Simulation summary

r2SCAN run on V2Al3, (100) thin film, t_film ≈ 9 Å, surface ∥ parent {310}_cubic finished: work function φ = 3.9 eV